Simulation summary

chromium nitride (CrN) (I4/mmm), substitutional Pb impurity at the Cr site (PbCr), 1/16 substitution by r²SCAN → a-axis length 2.984 angstrom, cell length c 4.197 angstrom, average distance from the dopant site to its 6 nearest neighbors 2.210 angstrom, change in cell volume per atom 4.369 %
ordered In0.6Al0.4As0.8Sb0.2 (0 1 0) (Imm2), 4.3 Å thick film by r2SCAN+D3(BJ) → ionisation energy 4.93 eV
AgScTe2 (11-20) (R3m), 6.3 Å thick film by HISS+SOC → calculated Eg (direct) 1.971 eV
AlLiP2S6, substitutional Te impurity at the P site (TeP) in a sheet, 1/8 substitution by GGA-PBEsol → total magnetization of the cell 1 μ_B, max. atomic spin moment ms 0.217 μ_B